First-principles data

[r2SCAN meta-GGA] Fe1 Ge1 Si30 (P1): magnetic moment per atom = 0.00 μB per atom
[r2SCAN meta-GGA] Cu1 I3 Na1 O9 (P-1): magnetic moment per atom = 0.00 μB per atom
[r2SCAN meta-GGA] Hf5Mn4In (P4/mmm): magnetic moment per atom = 0.00 μB per atom
[r2SCAN meta-GGA] Ir1 O7 Sr3 Ti1 (I4mm): magnetic moment per atom = 0.08 μB per atom
[r2SCAN meta-GGA] Fe1 La4 O1 S6 (Cm): magnetic moment per atom = 0.00 μB per atom
[r2SCAN meta-GGA] V6MoMn5 (Immm): magnetic moment per atom = 0.10 μB per atom
[r2SCAN+U+rVV10] TlIn2VCl6 (P21/c): magnetic moment per atom = 0.00 μB per atom
[r2SCAN+U+rVV10] V2IBr5 (P1): magnetic moment per atom = 0.00 μB per atom
[r2SCAN+U] Nb1 Ni1 O4 (I4₁md): magnetic moment per atom = 0.17 μB per atom
[r2SCAN+rVV10] Cr2 Mn1 Rb2 Se6 (C2/m): magnetic moment per atom = 0.82 μB per atom
[r2SCAN+U+rVV10] Br6 Cs1 Mn2 Na1 (C2/c): magnetic moment per atom = 0.00 μB per atom
[r2SCAN meta-GGA] Fe1 N2 Ti4 (Cmcm): magnetic moment per atom = 0.00 μB per atom
[r2SCAN+U] NaTiCl2F2 (C2/c): magnetic moment per atom = 0.00 μB per atom
[r2SCAN meta-GGA] Mn3 Nb1 (R-3m): magnetic moment per atom = 0.00 μB per atom
[r2SCAN+U] Cl2 La1 Np1 O2 (P4mm): magnetic moment per atom = 0.67 μB per atom
[r2SCAN meta-GGA] C2 Co17 Sc2 (C2/m): magnetic moment per atom = 1.37 μB per atom